* UBC [Cmcm]: MACE-MPA-0 (machine-learned potential) cell volume per atom 12 A^3/atom
* Cs2AgAuCl2Br4 [I4/mmm]: PET-OMat-S+D3(BJ) (machine-learned potential) formation enthalpy -1.2 eV atom⁻¹
* niobium titanium molybdenum carbide (Nb2TiMoC4) [I-4m2], (100) slab, 11.0 Å thin film: PBEsol average DOS within approximately ±0.2 eV of the Fermi level 0.419 states/eV per atom
* cadmium mercury selenide (Cd3HgSe4) [Pmn2_1], gold-for-mercury substitution, 1 out of 4: HSE06 (remark: doubtful: it includes the strain energy of another functional's geometry) substitution energy E_sub 1.8 eV
* gadolinium niobium oxide (GdNbO4) [C2/c], carbon-for-oxygen substitution (3-fold site), 1 out of 16: HSE06 (remark: doubtful: it includes the strain energy of another functional's geometry) substitution energy E_sub 8.9 eV
* Au-Ag-In compound Au5Ag2In3 [C2/c], (001) slab, 10.3 Å thin film: r2SCAN (remark: doubtful: the cells may differ in a second way, such as a distortion that only some of them made, so their differences needn't come from the stated change) mean distance to the closest neighbouring atom 2.774 Å, minimum atomic pair distance r_min 2.718 Å
* Sc2AgAuSn2S8 [Imm2]: r2SCAN (remark: doubtful: the gap is so narrow that the bands may be inverted) harmonic average of the effective mass of holes over crystal directions 0.576 mₑ
* Cu2ZnSnSe2Te2 [Fmm2], neutral zinc-on-copper antisite defect, 32-atom supercell, referenced to the pure elements: HSE06 (remark: doubtful: it includes the strain energy of another functional's geometry) energy of formation 0.0 eV